amorphous SiO2 with 4.1 OH per nm², etch step (*O)3Si(OH) + HCl(g) → (*O)2SiCl(OH) + *OH (HCl breaking the Si-O back bond), at a site where one Si atom starts bonded to O at 1.60, O at 1.63, O at 1.64, O at 1.64 Å, 1.45 nm² cell; ωB97M-V//r2SCAN+rVV10 with a CCSD(T) cluster correction (remark: r2SCAN+rVV10 missed its lab check on barriers; one patch of a glass that a learned potential made; one site of one small amorphous model; the surface is metastable, as it has a lower form); activation energy E$_a$, referenced to the adsorbed state: 1.56 eV; E$_{TS}$ relative to the separated reactants: 1.23 eV; E$_a$,rev: 1.67 eV
bare Ru(0001), reaction [C4H8S]H* + RuO4 → [C4H8S]ORuO2(OH)* at a full inhibitor layer of butanethiol (bound by BuSH → C4H9S* + ½ H2; 5.7 per nm²), 1.57 nm² cell; rev-vdW-DF2//r2SCAN+rVV10 (remark: not checked against measurements; the adsorbed precursor is ionized, so this holds only at about one per cell); activation energy E$_a$ referenced to the adsorbed state: 1.28 eV
a-TiO$_2$ slab with 4.1 surface OH per nm², reaction SiMe3(NMe2) → SiMe3* + NMe2* (SiMe3(NMe2) = (dimethylamino)trimethylsilane), supercell area of 1.46 nm²; optB88-vdW//r2SCAN+rVV10 (remark: r2SCAN+rVV10 missed its lab check on barriers; one patch of a glass that a learned potential made); activation energy E$_a$ referenced to the adsorbed state: 0.94 eV; apparent activation energy relative to the separated reactants: -0.33 eV
clean Si(001)-2×1 at an in-plane strain of +1.5%, reaction SiH3CH3(g) → SiH2CH3* + H* (dissociative adsorption) at the two atoms of one dimer (bare Si and bare Si), surface supercell of 2.44 nm²; rev-vdW-DF2//r2SCAN+rVV10 (remark: r2SCAN+rVV10 missed its lab check on barriers); E$_a$ (relative to the adsorbed state): 0.28 eV; TS energy vs. separated reactants: -0.24 eV; reverse reaction barrier: 1.91 eV
H/Si(001)-(2×1), H-covered everywhere but the reaction site, reaction SiHCl3(g) → SiHCl2* + Cl* (dissociative adsorption; SiHCl2 goes to the C atom and Cl to the Si atom) at the two atoms of one dimer (bare Si and bare C), surface supercell of 2.36 nm²; rev-vdW-DF2//r2SCAN+rVV10 (remark: r2SCAN+rVV10 missed its lab check on barriers); E$_a$ (relative to the adsorbed state): 0.24 eV; TS energy vs. separated reactants: -0.16 eV; reverse reaction barrier: 2.21 eV; E$_a$,overall (largest energy increase from any state to a later one): 0.24 eV
glassy AlF$_3$, ligand transfer F* + HCl → Cl* + HF, which hands Cl to a top Al atom (originally bonded to 5 F), cell area 1.39 nm²; rev-vdW-DF2//r2SCAN+rVV10 (remark: r2SCAN+rVV10 missed its lab check on barriers; a higher saddle may lie on the way; one site of one small amorphous model; the barrier may be largely the molecule's release from another site); activation energy E$_a$, referenced to the adsorbed state: 0.89 eV; E$_{TS}$ relative to the separated reactants: 0.19 eV; E$_a$,rev (from the adsorbed products): 0.05 eV; largest cumulative energy rise from any state to a later one on the reaction and desorption pathway: 1.03 eV
clean (110) facet of W, reaction Ru(C6H6)(chd) → C12H13Ru* + H* (by C-H scission; Ru(C6H6)(chd) = (benzene)(1,3-cyclohexadiene)ruthenium), supercell area of 1.13 nm²; optB88-vdW//r2SCAN+rVV10 (remark: r2SCAN+rVV10 missed its lab check on barriers; crowded by its periodic images; the adsorbed molecule has a nearly broken bond); activation energy E$_a$ referenced to the adsorbed state: 1.24 eV
H-covered Si(001)-2×1, with its top two layers of Ge, reaction H* + H* → H2(g) (recombinative desorption; both atoms leave one Ge atom) with both atoms from the first of two neighbouring top atoms that aren't dimerised (GeH-H and GeH-H), 2.36 nm² cell; RPBE//r2SCAN+rVV10 (remark: r2SCAN+rVV10 missed its lab check on barriers); forward reaction barrier, E$_a$,fwd: 1.57 eV; activation energy of the reverse reaction starting from the adsorbed products: 0.72 eV
otherwise H-terminated GaN(0001) slab with its in-plane lattice constants strained by −3.0%, reaction CH3* + H* → CH4(g) (recombinative desorption) at two neighbouring top atoms (Ga-CH3 and Ga-H), 0.75 ML H coverage, 0.99 nm² surface cell; r2SCAN+rVV10 (remark: this method missed its lab check on barriers); forward reaction barrier, E$_a$,fwd: 2.53 eV; activation energy of the reverse reaction starting from the adsorbed products: 0.39 eV
amorphous HfO$_2$ with an areal OH density of 6.7 groups/nm², reaction O-H* + AlEt3 → O-AlEt2* + C2H6 (first ligand exchange), surface supercell of 1.19 nm²; rev-vdW-DF2//r2SCAN+rVV10 (remark: r2SCAN+rVV10 missed its lab check on barriers; one patch of a glass that a learned potential made); E$_a$ (relative to the adsorbed state): 0.38 eV; TS energy vs. separated reactants: -1.28 eV; activation energy of the reverse reaction starting from the adsorbed products: 2.00 eV
a-Ta$_2$O$_5$ slab with 4.7 surface OH per nm², reaction O-H* + HfI4 → O-HfI3* + HI, supercell area of 1.27 nm²; rev-vdW-DF2//r2SCAN+rVV10 (remark: r2SCAN+rVV10 missed its lab check on barriers; includes a surface proton's move; one patch of a glass that a learned potential made; the slab has a lower form); activation energy E$_a$ referenced to the adsorbed state: 0.85 eV
rutile SnO$_2$(110) fluorinated to a coverage of 9.3 F atoms/nm², ligand transfer F* + SiCl4 → Cl* + SiFCl3, which hands Cl to a top Sn atom (originally bonded to 5 O and 1 F), cell area 1.29 nm²; rev-vdW-DF2//r2SCAN+rVV10 (remark: r2SCAN+rVV10 missed its lab check on barriers; sensitive to the slab's thickness); activation energy E$_a$, referenced to the adsorbed state: 1.12 eV; E$_{TS}$ relative to the separated reactants: 0.77 eV; E$_a$,rev (from the adsorbed products): 1.84 eV; largest cumulative energy rise from any state to a later one on the reaction and desorption pathway: 1.12 eV
β-Si$_3$N$_4$(0001) with 6.0 OH/nm² and 6.0 NH/nm², reaction C4H12NSi* + H2O → C4H13NOSi + H* at a full inhibitor layer of bis(dimethylamino)dimethylsilane (bound by SiMe2(NMe2)2 + H* → SiC4H12N* + C2H7N; 2.0 per nm²), supercell area of 1.50 nm²; ωB97M-V//r2SCAN+rVV10 (remark: r2SCAN+rVV10 missed its lab check on layers' densities and losses; the slab has a lower form); activation energy E$_a$ referenced to the adsorbed state: 1.52 eV; apparent activation energy relative to the separated reactants: 1.22 eV; reaction energy to the adsorbed products, relative to the separated reactants: -0.21 eV; ΔE$_r$ for non-interacting reactants going to non-interacting products: 0.81 eV; reaction energy for desorption of the gaseous product: 1.03 eV
(111)-oriented iridium with a clean surface, etch step HCl(g) → Cl (on 1 Ir) + H (on 1 Ir) (HCl breaking its H-Cl bond), cell area 1.02 nm²; RPBE//r2SCAN+rVV10 (remark: not checked against measurements); activation energy E$_a$, referenced to the adsorbed state: 0.07 eV; E$_{TS}$ relative to the separated reactants: 0.34 eV; E$_a$,rev: 0.76 eV; E$_a$,overall (largest rise from any state to a later one): 0.34 eV
non-crystalline SiOₓ of composition x = 1.5 (Si$_{44}$O$_{66}$ cell), reaction Si-Si + NH3 → Si-NH2 + H-Si of one molecule with one Si-Si bond, one bond selected for low TS energy, r = 2.42 Å, CN(attacked Si) = 2 O + 2 Si, CN(leaving Si) = 2 O + 2 Si, angles to the bond at the leaving atom 101°, 105° and 125°; rev-vdW-DF2 on r2SCAN+rVV10 geometries (remark: barely checked against measurements; the glass is a bond-switching model; other bonds change too; probably about 0.2 eV too low, to judge by coupled cluster on molecules; includes the molecule's move from another atom, where it may react more easily; the search may have missed a lower form); E$_{act}$ with respect to the molecule's most favorable state next to the bond: 1.92 eV
a-Al$_2$O$_3$ slab with 7.2 surface OH per nm², reaction O-H* + MoOCl4 → O-MoOCl3* + HCl, supercell area of 1.11 nm²; rev-vdW-DF2//r2SCAN+rVV10 (remark: r2SCAN+rVV10 missed its lab check on barriers; includes a surface proton's move; one patch of a glass that a learned potential made; other bonds change too; the slab has a lower form); activation energy E$_a$ referenced to the adsorbed state: 0.32 eV